[GGA-PBEsol] AuKTe2 (100) surface (P4/mbm), d_slab = 4.0 Å: IP = 4.99 eV
[HSE] GaAl4P2As3 (R3m), (11-20) surface, 7.9 Å film: IP = 5.91 eV
[r2SCAN+D3(BJ)] Mo2Se3Te (P2/m), nanosheet, 1-layer-thick film (remark: doubtful): IP = 5.62 eV
[r²SCAN] InTl4Br5 (110) surface (I4/m), d_slab = 7.3 Å: IP = 5.09 eV
[r²SCAN] double perovskite CuIrSr2O6 (100) surface, d_slab = 5.3 Å (remark: not the ground state): IP = 4.93 eV
[SG4] Bi2Te2Se (100) surface (P2_1/m), d_slab = 12.3 Å: IP = 4.90 eV
[BLYP] CsAu2P (Cmcm), (010) surface, 14.4 Å film: IP = 2.71 eV
[r2SCAN+D3(BJ)] PuI3 (Cmcm), sheet, 1 layer: IP = 5.57 eV
[r²SCAN] Sr2BiI, (11-20) film, about 10 Å thick (on the ordered crystal's own axes), with Sb for the outermost Bi: IP = 3.76 eV
[optPBE-vdW] Ge3Si2 (001) surface (I4_1/amd), d_slab = 13.9 Å, hydrogen termination: IP = 4.82 eV
[HSE] AuYO (100) surface (P4/nmm), d_slab = 9.5 Å: IP = 3.77 eV
[DFT-LDA] Sc2Sr2O5 (110) surface (C2/m), d_slab = 7.7 Å: IP = 4.26 eV
[r2SCAN+D3(BJ)] LaAuS2 (C2/m), (010) surface, 6.9 Å film: IP = 4.94 eV
[r²SCAN] Cu2RbI3 (100) surface (Pnma), d_slab = 13.9 Å: IP = 4.57 eV
[HSE12] Zn5S2SeTe2 (010) surface (Cm), d_slab = 8.1 Å: IP = 6.40 eV
[r2SCAN+D3(BJ)-ATM] YScCS (R3m), (11-20) surface, 7.1 Å film: IP = 3.53 eV